Computed values

formula	system	method	remark	reaction energy of the ligand's uptake [eV]
(101) surface of ZnF2	reaction Zn* + F* + Hacac(g) → Zn(acac)* + HF(g) at a top Zn atom (originally bonded to 5 F), simulation cell with a 1.32 nm² cross-section parallel to the surface	r2SCAN+rVV10	not checked against measurements	-0.51
fluorinated monoclinic ZrO2(-111), with 18.0 F per nm²	reaction ZrCl3* + F* + HCl(g) → ZrCl4* + HF(g) at a top Zr atom (originally bonded to 6 F; already out on the surface, 6.4 Å from its lattice site), in a rebuilt form of the surface, 1.33 nm² cell	r2SCAN+rVV10	not checked against measurements; a state may be metastable; the surface has many rebuilt forms, and lower ones may exist; the surface is metastable, as it has a lower form	0.50
(001) surface of SnF4	reaction Sn(OH)* + F* + H2O(g) → Sn(OH)2* + HF(g) at a top Sn atom (originally bonded to 6 F), simulation cell with a 1.65 nm² cross-section parallel to the surface	rev-vdW-DF2//r2SCAN+rVV10	not checked against measurements	-0.06
adsorbate-free rutile-type TiO2(110)	reaction Ti(OiPr)3* + iPrOH(g) → Ti(OiPr)4* + H* (on O) at a top Ti atom (originally bonded to 5 O), simulation cell with a 1.15 nm² cross-section parallel to the surface	ωB97M-V//r2SCAN+rVV10	not checked against measurements; a state may be metastable; crowded by its periodic images; sensitive to the slab's thickness	-0.46
fluorinated (111) facet of bixbyite Y2O3 carrying 3.1 F per square nanometre	reaction Y(OCH3)2* + F* + Si(CH3)3(OCH3)(g) → Y(OCH3)3* + SiF(CH3)3(g) at a top Y atom (originally bonded to 3 O and 3 F), simulation cell with a 1.94 nm² cross-section parallel to the surface	RPBE//r2SCAN+rVV10	not checked against measurements	0.21
surface site with coordination number 5 on α-AlF3(01-12)	reaction Al(OiPr)2* + F* + iPrOH(g) → Al(OiPr)3* + HF(g) at a top Al atom (originally bonded to 5 F), simulation cell with a 1.92 nm² cross-section parallel to the surface	rev-vdW-DF2//r2SCAN+rVV10	not checked against measurements; a state may be metastable	0.72
HfF4(100)	reaction Hf(NH2)3* + F* + NH3(g) → Hf(NH2)4* + HF(g) at a top Hf atom (originally bonded to 6 F), 1.52 nm² cell	rev-vdW-DF2//r2SCAN+rVV10	not checked against measurements	1.18
β-ZrF4(100) with one added ZrF4 unit	reaction Zr(NH2)* + F* + NH3(g) → Zr(NH2)2* + HF(g) at the added Zr atom (originally bonded to 6 F), 1.54 nm² cell	RPBE//r2SCAN+rVV10	not checked against measurements; a state may be metastable	0.93
(110) surface of MgF2	reaction Mg(OCH3)* + F* + Si(CH3)3(OCH3)(g) → Mg(OCH3)2* + SiF(CH3)3(g) at a top Mg atom (originally bonded to 5 F), simulation cell with a 1.58 nm² cross-section parallel to the surface	HSE06-D3(BJ)//r2SCAN+rVV10	not checked against measurements; a state may be metastable	0.13
fluorinated α-Al2O3(0001) with 10.2×10¹⁴ F/cm²	reaction Al(CF3COO)2* + F* + CF3COOH(g) → Al(CF3COO)3* + HF(g) at a top Al atom (originally bonded to 3 F and 3 O), 1.37 nm² supercell with the surface rebuilt	rev-vdW-DF2//r2SCAN+rVV10	not checked against measurements; a state may be metastable; the surface has many rebuilt forms, and lower ones may exist	0.26
amorphous SiO2 presenting 1.4 free OH per nm²	reaction Si(acac)* + Hacac(g) → Si(acac)2* + H* (on O) at a top Si atom (originally bonded to 4 O), simulation cell with a 1.45 nm² cross-section parallel to the surface	HSE06-D3(BJ)//r2SCAN+rVV10	not checked against measurements; a state may be metastable; another Si also takes a fifth neighbour, which the equation doesn't show; crowded by its periodic images; one patch of a glass that a learned potential made; the site is in a strained three-membered ring; the surface is metastable, as it has a lower form	-0.62
ScF3(100) at its sixfold site	reaction Sc(Me2amd)* + F* + H(Me2amd)(g) → Sc(Me2amd)2* + HF(g) (Me2amd = N,N'-dimethylacetamidinate) at a top Sc atom (originally bonded to 6 F), 1.62 nm² cell	HSE06-D3(BJ)//r2SCAN+rVV10	not checked against measurements; a state may be metastable	0.94
δ-ZnCl2(100)	reaction Zn(py)* + pyridine(g) → Zn(py)2* (py = pyridine) at a top Zn atom (originally bonded to 4 Cl), 1.82 nm² cell	rev-vdW-DF2//r2SCAN+rVV10	not checked against measurements	-0.79
(001) surface of CuCl2	reaction Cu(tfac)* + Cl* + Htfac(g) → Cu(tfac)2* + HCl(g) (tfac = trifluoroacetylacetonate) at a top Cu atom (originally bonded to 4 Cl), simulation cell with a 1.67 nm² cross-section parallel to the surface	rev-vdW-DF2//r2SCAN+rVV10	not checked against measurements; a lower magnetic state may exist; a state is an ion pair, not a neutral adsorbed molecule; its electronic state is in doubt	0.03
(111) surface of BaF2	reaction Ba(NMe2)* + F* + HNMe2(g) → Ba(NMe2)2* + HF(g) at a top Ba atom (originally bonded to 7 F), simulation cell with a 1.48 nm² cross-section parallel to the surface	rev-vdW-DF2//r2SCAN+rVV10	not checked against measurements	2.16